Computed values

Calculations on the aqueous cleavage of the Si-O bond of the silicon oxynitride cluster model Si(NH<sub>2</sub>)<sub>3</sub>-OSiH<sub>3</sub> by two HF (explicit solvation by 3 extra waters, 1 molar etchant in preassociated form, associative channel) with ωB97M-V/SMD//B3LYP-D4 (remark: this method missed its lab check) yield an electronic energy of adduct INT3 minus the sum of the electronic energies of the isolated reactants of -199.5 kJ mol⁻¹, an electronic energy of TS4 (Si–O bond cleavage) relative to the separated reactants of -116.4 kJ mol⁻¹ and an electronic energy of the exit-channel complex relative to the separated-reactant asymptote of -162.0 kJ mol⁻¹.